Q: What does r²SCAN with half a core hole give for an O atom (neighbours Ga at 1.98 Å (which has 5 O), In at 2.08 Å (4 O), In at 2.16 Å (6 O), In at 2.32 Å (7 O); 4.0 Å from the defect) at an O vacancy (charge +2; the missing O was bonded to 1 In, 2 Ga and 1 Zn; nearest metals Ga at 2.2 Å, Ga at 2.2 Å, In at 2.3 Å, Zn at 2.7 Å and In at 3.3 Å) in amorphous InGaZnO4 (1 eV broadening, energy scale calibrated to ZnO's measured peak) (remark: not checked against measurements; a learned potential made the glass)?
A: The O K-edge XANES peak height (absolute cross section, peak 1 of 3) is 1.06 Mb, the absolute height of the 2nd of 3 peaks in the oxygen K-edge absorption spectrum is 0.80 Mb and the σ_abs at the 3rd of 3 O K-edge peaks is 0.72 Mb.